First-principles data

We ran HSE06 hybrid DFT on a Cl interstitial defect (Cl(i)) in ferroelectric lithium tantalate (R3c, No. 161) (remark: a lower state may be missing; the guest may have taken a host atom's site; a further charge may be stable; this method missed its lab check) and found that its most positive stable charge state is 5 e.

We ran HSE06 hybrid DFT on Ag on Sc's site in cubic Sc2O3 (Ia-3) (on the 8a site with 6 O neighbours at a mean 2.12 Å) and found that its most positive stable charge state is 2 e and its lowest stable charge state q is -2 e.

We ran r²SCAN+rVV10 with HSE06 band edges on Si on Cd's site in zinc-blende CdTe (F-43m) (remark: a further charge may be stable) and found that its most positive stable charge state is 2 e and its lowest stable charge state q is 0.00 e.

When freestanding 1T-ZrSe2 monolayer with one N adatom is calculated with HSE06 hybrid DFT, the maximum stable charge state is 1 e and the minimum stable defect charge q_min is 0.00 e.

When substitutional Mg on the Al site (Mg(Al)) in Al1 In1 P2 (P-4m2, No. 115) is calculated with r²SCAN with HSE06 band edges (remark: this method missed its lab check), the most positive stable charge state is 0.00 e and the lowest stable charge state q is -1 e.